r2SCAN predicts that ZnRhZrMg (space group F-43m) has an absorption of a small sphere in water (400 to 700 nm) of 13 μm²/μm³ and an absorption of a small sphere in water (700 to 1350 nm) of 7.7 μm²/μm³.
r2SCAN predicts that AlZrSc2 (space group I-4m2) has a mean Bader basin volume (Sc) of 15.0 Å³, a mean Bader basin volume (Zr) of 25.9 Å³ and a mean Bader basin volume (Al) of 30.2 Å³.
r2SCAN gives Ru4V3Ta (space group R-3m) a resistivity times mean free path along worst axis of 17.0 ×10⁻¹⁶ Ω m² and a spin polarisation of current of -7 %.
r2SCAN gives Ga6Mn2Sc3 (space group Pnma) a states at the Fermi level of 0.44 per eV per atom.